Simulation summary

PW6B95-D3(BJ)//ωB97X-D3(BJ) predicts that the gas-phase reaction Mo(CO)5 + HOSiH2OSiH2OH → MoH(OSiH2OSiH2OH)(CO)5 (second reactant: a molecular model of a pair of neighbouring silanols; surface modeled: silica) (remark: not checked against measurements; a proton relay through the neighboring OH wasn't searched, and can be far lower) has an activation enthalpy at 298 K relative to the separated reactants on the singlet surface of 74.4 kJ/mol.

HSE06 ΔSCF on r2SCAN+rVV10 geometries gives a surface Hf atom (bonded to 6 O, and to O of the adsorbate; 3.2 Å below the adsorbate-free surface's top heavy atom; one of 3 alike) beside intact adsorbed Hf(OMe)4 on non-crystalline HfO<sub>2</sub> carrying 6.7 OH per nm² of surface (θ = 0.84 nm⁻²) (remark: its lab check passed, but had no case like this; one small patch, and a learned potential made the glass; its calibration, in a metal, may not carry over; less sure for a transition metal in a compound) a Hf 4f7/2 binding energy (referenced to the vacuum level of the adsorbate-free surface, calibrated to one measured line) of 20.75 eV.

HSE06 (relaxed in HSE06) gives N on O's site in amorphous In-Ga-Zn oxide (In:Ga:Zn = 3:1:2) (at an O site originally bonded to Ga at 1.88 Å, Zn at 2.01 Å, In at 2.10 Å, In at 2.16 Å) (remark: a learned potential made the glass; not checked against measurements, and a related check on crystals missed; the RPA puts such levels lower in energy; one site in one model; may include the glass's own relaxation) a (+1/-1) thermodynamic transition level below the conduction band edge of 0.45 eV.

optB88-vdW//r2SCAN+rVV10 predicts that (2,4-dimethylpentadienyl)(ethylcyclopentadienyl)ruthenium adsorbed on amorphous Ta2O5 with 4.7 OH per nm² (1.27 nm² cell) (remark: not checked against measurements; one patch of a glass that a learned potential made; the slab has a lower form) has a molecular E<sub>ads</sub>, negative for exothermic adsorption of -1.60 eV.